Simulation summary

compound	symmetry	theory	mean atomic volume [Å³/atom]
monoclinic BiScTe3	Cm, #8	DFT-LDA	30
tetragonal Cd2MgSe3	I-4m2, #119	DFT (PBEsol)	28